compound  space group  case  method  remark  ω$_{max}$(Γ) [1/cm]
Ag2 Au3  C2/m, no. 12  -  EAM (force field)  without LO-TO splitting  152
Al1 N4 Sc2 Y1  Cmmm, no. 65  -  PET-OMat-S (machine-learned potential)  without LO-TO splitting  625
Li2Mg2SbP  P4mm  -  PBEsol+D3  without LO-TO splitting  399
Mg1 Pb2 Se4 Sn1  P2/m, no. 10  +1.5% uniaxial strain along [010]  DFT-PBEsol  without LO-TO splitting  179
In3GaP3As  Pm  -2.25% biaxial strain in the (001) plane, other dimensions held  DFT-r2SCAN  without LO-TO splitting  367
BaNi2Cd  R-3m  on the lattice of BaRh2Cd  DFT-PBEsol  without LO-TO splitting  173
Ag2 Ca1 Mg2  I4/mmm, no. 139  -1% biaxial strain in the (100) plane  DFT-PBEsol  doubtful: the k-mesh, or the interpolation on it, may be too coarse; without LO-TO splitting  282
ordered Ba$_{0.5}$Sr$_{0.25}$Ca$_{0.25}$S  P2/m, no. 10  +2.25% uniaxial strain along [100], other dimensions held  DFT-HSE06  without LO-TO splitting  245